DFT results

- WPtCd (space group P4/nmm, no. 129): DFT (PBEsol) density of states within about 0.2 eV of the Fermi level 0.437 states/eV per atom